Formula  Space group  Case  lab value  Theory  Remark  Result
Li2HfWN4  Pc, monoclinic  -  -  r²SCAN  -  cell volume per atom 12.1 A^3/atom
Na3Mg6Al(PO4)6  R-3c, rhombohedral  -  -  r²SCAN  -  cell volume per atom 9.9 A^3/atom
hexagonal BaAl2O4  P6_3, hexagonal  -  -  r²SCAN  -  crystallographic density Dx 4.07 g/cc; ΔE vs. competing phases -23 meV/atom; atomisation energy per atom 6.27 eV atom⁻¹
La4As3  I4/mmm  -  -  r²SCAN+rVV10  -  net magnetic moment μ 0.00 μB/atom
Ti5Sn3O  P6_3/mcm, hexagonal  -  -  r²SCAN+rVV10  -  net magnetic moment μ 0.00 μB/atom
AgZn3  P63/mmc  -  -  r²SCAN  -  net magnetic moment μ 0.00 μB/atom
MoTc2Ga  P4_2/mmc, tetragonal  spin-orbit: if heavy  -  r²SCAN with the coupling to phonons  -  Sommerfeld coefficient γ (r2SCAN, SOC-corrected where applicable) 8.72 mJ/(mol K²)
AlZr6N8  P3m1, trigonal  -  -  r²SCAN  -  minimum ħω_p over polarizations 0.72 eV; Ep,mid/Ep,max of the three principal plasma energies 1; solar absorptivity of a planar surface 46 %; T_vis (daylight, 10 nm thick film) 81 %; −Re(ε)/Im(ε) at a wavelength of 800 nm 5.21; reflectivity R(λ = 800 nm) 87 %
SrLaZrTaO4N2  P21  -  -  r²SCAN  -  net magnetic moment μ 0.00 μB/atom
Co5Si9P  R3m, rhombohedral  -  -  r²SCAN  -  bulk modulus B0 190 GPa
Mg2HgTe3  P3m1, trigonal  (10-12) surface plane  -  r²SCAN+rVV10  -  surface energy γ 0.47 J m-2
Cs2MnO3  Cmce, orthorhombic  -  -  r²SCAN+U  the magnetic order is undecided  net magnetic moment μ 0.50 μB/atom
LiBO2  R-3c  -  LiBO2 (P21/c): formation enthalpy -243.4 kcal/mol, or -2.639 eV/atom (298 K, solution calorimetry)  r²SCAN  -  formation enthalpy -2.45 eV atom⁻¹
CuBe2AlTe4  I-4  -  -  r²SCAN  -  bulk modulus B0 58 GPa
α-BeO  -  -  -  HSE  -  highest principal lattice thermal conductivity at 300 K from the Peierls–Boltzmann equation with the HSE06 hybrid functional 390.34 W/mK
YZr3Rh3PtSb4  R3m, rhombohedral  -  -  r²SCAN  -  cell volume per atom 21.5 A^3/atom